With r2SCAN+rVV10 with HSE06 band edges, we obtain for an As antisite on the Sb site in stibioclaudetite (SbAsO$_{3}$) (in the growth that favours it most) a formation energy E$_{f}$ of the defect with charge 0 for a Fermi level at the top of the valence band of 0.08 eV.